With r2SCAN+U, we obtain for Ca2MoF8 (C2/m) a mean onsite force constant of the calcium atoms of 153 N/m, a mean onsite force constant of the molybdenum atoms of 467 N/m and a mean onsite force constant of the fluorine atoms of 125 N/m.

Calculations on Cs3Ga2F9 (P63/mmc) with r2SCAN yield a F_vib(50 K) of 42 meV atom⁻¹, a F_vib(100 K) of 37 meV atom⁻¹, a F_vib(200 K) of 18 meV atom⁻¹, a F_vib(298 K) of -10 meV atom⁻¹, a F_vib(600 K) of -137 meV atom⁻¹ and a F_vib(1000 K) of -364 meV atom⁻¹.

With HSE06 + spin-orbit coupling, we obtain for holes in CaTi2O5 (Pbam) a thermopower at 600 K for a doping level of 1e+18 cm⁻³ of 810 μV K⁻¹, a thermopower at 600 K for a doping level of 1e+19 cm⁻³ of 612 μV K⁻¹, a thermopower at 600 K for a doping level of 1e+20 cm⁻³ of 414 μV K⁻¹ and a thermopower at 600 K for a doping level of 1e+21 cm⁻³ of 220 μV K⁻¹.

Calculations on cubic CsK2Sb with r2SCAN+rVV10 yield a mean onsite force constant of the cesium atoms of 20 N/m, a mean onsite force constant of the potassium atoms of 25 N/m and a mean onsite force constant of the antimony atoms of 37 N/m.

Calculations on Pt3Sn4 (R-3m) with PBEsol + spin-orbit coupling yield an intraband plasma frequency Ω_p of 5.7 eV, a ⟨v_F²⟩^(1/2) of 0.86 ×10⁶ m/s, a spin-summed Fermi-level DOS of 0.35 per eV per atom, a λ_e-ph of 0.47, an electron–phonon transport coupling constant λ_tr of 0.44 and a phonon energy ħω where cumulative λ_tr(ω) reaches λ_tr/2 of 7.8 meV.

With r2SCAN, we obtain for YIn(AsO4)2 (I-4m2) a maximum longitudinal piezoelectric modulus e of 0.07 C/m2, a longitudinal d_max of 0.5 pC/N, a largest shear component of the piezoelectric strain tensor of 1.0 pC/N, an absolute value of the hydrostatic piezoelectric charge coefficient of 0.0 pC/N, a maximum longitudinal piezoelectric voltage coefficient g_33* of 5.2 mV m/N and a largest squared electromechanical coupling coefficient for thickness vibration of 0.0 %.

With r2SCAN + spin-orbit coupling, we obtain for p-type transport in YInS3 (P21/m) a thermopower at 600 K for a doping level of 1e+18 cm⁻³ of 694 μV K⁻¹, a thermopower at 600 K for a doping level of 1e+19 cm⁻³ of 496 μV K⁻¹, a thermopower at 600 K for a doping level of 1e+20 cm⁻³ of 301 μV K⁻¹ and a thermopower at 600 K for a doping level of 1e+21 cm⁻³ of 128 μV K⁻¹.

Calculations on V2O3 (P-1) with r2SCAN+U and HSE06 yield a band center of the strongest IR absorption of 478 cm-1, an I_IR of the strongest band of 1339 km/mol, a combined IR intensity of all vibrational modes of 4769 km/mol and a highest infrared-active longitudinal optical mode frequency of 731 cm-1.

Calculations on p-type transport in NbOI3 (C2) with r2SCAN + spin-orbit coupling (remark: The undoped crystal's own electrons and holes change the coefficient by 10 μV/K or more up to 10¹⁹ per cm³ at 900 K, and the second set's often at heavier doping and lower temperature too. Those values hang on the gap, and on giving electrons and holes the same relaxation time. r2SCAN usually makes a gap too narrow. HSE06 gives these bands a gap of 1.42 eV) yield a thermopower at 900 K for a doping level of 1e+18 cm⁻³ of 479 μV K⁻¹, a thermopower at 900 K for a doping level of 1e+19 cm⁻³ of 485 μV K⁻¹, a thermopower at 900 K for a doping level of 1e+20 cm⁻³ of 301 μV K⁻¹ and a thermopower at 900 K for a doping level of 1e+21 cm⁻³ of 104 μV K⁻¹.

With r2SCAN+rVV10, we obtain for K2P2S6 (Immm) a computed smallest direct gap of 1.91 eV.

Calculations on holes in Ag6SbAsS6 (R3) with HSE06 + spin-orbit coupling yield a thermopower at 300 K for a doping level of 1e+18 cm⁻³ of 419 μV K⁻¹, a thermopower at 300 K for a doping level of 1e+19 cm⁻³ of 227 μV K⁻¹ and a thermopower at 300 K for a doping level of 1e+20 cm⁻³ of 76 μV K⁻¹.

Calculations on rhombohedral AgBiSe2 with HSE06 + spin-orbit coupling yield a number density of carriers of each sign without doping at 300 K of 8.1e+15 cm^-3, a number density of carriers of each sign without doping at 600 K of 1.2e+18 cm^-3 and a number density of carriers of each sign without doping at 900 K of 9.3e+18 cm^-3.

Calculations on HT-LiCoO2 with r2SCAN+U yield a band center of the strongest IR absorption of 559 cm-1, an I_IR of the strongest band of 1350 km/mol, a combined IR intensity of all vibrational modes of 2310 km/mol and a highest infrared-active longitudinal optical mode frequency of 712 cm-1.

Calculations on La2MgO2Se2 (P-4m2) with r2SCAN yield an ε_∞ of 5.19, an ε_0 − ε_∞ of 10.8, an optical refractive index of 2.28, an optical anisotropy Δn of 0.078, a below-bandgap Fresnel reflectance of 0.152 and an optical polarizability of 21.3 Å³ per formula unit.

Calculations on CsTbSiS4 (P212121) with r2SCAN+rVV10 and r2SCAN yield an elastic constant C11 of 55.8 GPa, an elastic constant C12 of 16.3 GPa, an elastic constant C13 of 11.4 GPa, an elastic constant C22 of 73.9 GPa, an elastic constant C23 of 11.7 GPa and an elastic constant C33 of 50.9 GPa.

With r2SCAN+U, we obtain for Y2FeAlO6 (P21/c) (300 K) a κ_L along a in a single 100 nm grain of 4.6 W/(m·K), a κ_L along b in a single 100 nm grain of 4.3 W/(m·K) and a κ_L along c in a single 100 nm grain of 5.0 W/(m·K).